Simulation summary

CuCdGe₂As₄ (I4̄, #82) / MACE-MPA-0 (machine-learned potential) / ΔH_f -0.05 eV atom⁻¹
FePt₃Cu₂ (P4/mmm, #123) / HSE06 / ΔH_f -0.35 eV atom⁻¹